Calculated properties

Q: What does PET-OMat-S (machine-learned potential) give for TiRuAs (space group P-62m)?
A: The heat of formation is -0.68 eV/atom.

Task: estimate the SevenNet-l3i5 (machine-learned potential) result for Mg2PtAg (space group P4/mmm).
Answer: heat of formation -0.56 eV/atom